Calculated properties

GeMoO8Y2 (I-4) | DFT-r2SCAN | refractive index for light polarized perpendicular to the c axis: 2.114 | n (E ∥ c): 2.035